Calculations on the nonpolar Pbcn phase of Hf$_{0.5}$Zr$_{0.5}$O$_{2}$ with 12.5% cation-site Nb and 6.25% anion-site N substitution (relaxed lattice parameters and positions (zero stress), one Hf$_{14}$Zr$_{14}$Nb$_{4}$O$_{60}$N$_{4}$ SQS, no configurational averaging) with r2SCAN+rVV10 (remark: not checked against measurements) yield an energy relative to the polar orthorhombic Pca2_1 phase of 71.7 meV per formula unit. With DFT (r2SCAN), we obtain for interstitial Zr in HfO2 (Pca21) (in the lowest form on its migration path) (remark: depends on the cell's size; a rival form or path lies close; not checked against measurements) a trace of the relaxation volume tensor for q = +4, E$_{F}$ at the VBM of 29.7 Å3 and a relaxation volume of the defect with charge +4, electron chemical potential at the CBM of 36.8 Å3. Calculations on the aqueous cleavage of the Ge-H bond of GeH(GeH3)2-H (a cluster model of germanium) by OH⁻ (3 further explicit waters, etchant at 1 mol/L, direct path with no adduct) with DLPNO-CCSD(T)/CBS//B3LYP-D4 plus ωB97M-V/SMD solvation (remark: this method missed its lab check; no saddle was found, so a constrained structure stands in for it) yield a TS1 Gibbs energy minus the sum of the isolated reactant Gibbs energies (Ge-O formation, Ge-H scission, T = 25 °C) of 135.6 kJ mol⁻¹. Calculations on the Cu vacancy on Al/Cu-terminated D513 Cu2Al3(10-10) (unreconstructed, termination with the lowest surface energy) with DFT (r2SCAN) (remark: not checked against measurements; its lowest form is Cu vacancy plus Al on Cu's site plus Cu on Al's site; this ideal face wouldn't be stable in equilibrium) yield an E$_{f}$,eff (300 °C, stoichiometric bulk reference) of -0.14 eV. Calculations on subsurface interstitial O under the Si-terminated TaSi2(10-12) surface (1.0 O atoms/nm², most stable site 2.15 to 4.3 Å deep) with rev-vdW-DF2 yield a maximal displacement magnitude among host atoms of 0.74 Å and a deformation energy E$_{def}$ of the host lattice of 1.53 eV. With r2SCAN+rVV10, we obtain for the etch reaction NiF2(s) + HCl(g) → NiFCl(g) + HF(g) of NiF$_{2}$ bulk (P42/mnm) an overall reaction energy, normalised to the number of atoms removed of 2.97 eV. Calculations on methoxo(methyl)bis(methylcyclopentadienyl)hafnium adsorbed on a full inhibitor layer of butylphosphonic acid (bound by BuPO3H2 → PC4H10O3* + ½ H2; 5.4 per nm²), less one molecule per cell, on bare W(110) (1.48 nm² cell, gas at 10 Pa) with transition-state theory on optB88-vdW//r2SCAN+rVV10 (remark: not checked against measurements; the reference layer relaxed to a lower form; with estimated vibrations) yield a log10 θ$_{eq}$ of the intact molecule at 250 °C, neglecting reactions of -7.4. With DFT (r2SCAN), we obtain for Ta on Si's site in diamond cubic Si (Fd-3m) (net spin 0 μB at charge +1 and 1 μB at charge 0) a generalised configuration coordinate offset ΔQ between the +1 and 0 charge states of 11.70 amu^½ Å and a maximum ionic displacement between the +1 and 0 charge states of 0.79 Å. With r2SCAN with HSE06 band edges, we obtain for P on Al's site in zinc-blende AlAs (F-43m) (in the growth that favours it most, with chemical potentials relative to the elements of -0.24 eV for P and -1.25 eV for Al) (remark: not checked against measurements) a formation energy (charge +2, Fermi level at VBM) of 0.16 eV, a formation energy (charge +1, Fermi level at VBM) of 0.92 eV, a formation energy (charge 0, Fermi level at VBM) of 2.15 eV, a formation energy (charge -1, Fermi level at VBM) of 4.11 eV, a formation energy (charge -2, Fermi level at VBM) of 6.58 eV and a midgap formation energy of 1.97 eV. With HSE06+D3(BJ), we obtain for an O dangling bond (backed by two Al) near the interface of amorphous Al$_{2}$O$_{3}$ on monolayer WSe$_{2}$ (distance from interface 1 into the amorphous Al$_{2}$O$_{3}$: 1.3 Å) (remark: one site in one model) a net spin magnetic moment in charge state -1 of 0.00 μ_B, an O–Al bond length, the shortest bond of the O atom, in charge state -1 of 1.709 Å and a partial charge of the oxygen atom from intrinsic atomic orbitals, charge state -1 of -0.96 e. Calculations on Rh_4 cluster on monolayer MoS$_{2}$ (best structure from the search, no reaction with the substrate) with r2SCAN+rVV10 (remark: this method missed its lab check; rests on an intact structure that is metastable against reacting with the surface) yield an energy cost of splitting off one atom as an isolated adatom of 1.16 eV. Calculations on AlCl₃ + HCOOH → Al(HCOO)Cl₂ + HCl (gas-phase protonolysis) with ωB97M-V//ωB97X-D3(BJ) (remark: this method missed its lab check on activation energies) yield an enthalpy of activation at 298 K (singlet pathway, from separated reactants) of -32.0 kJ mol⁻¹.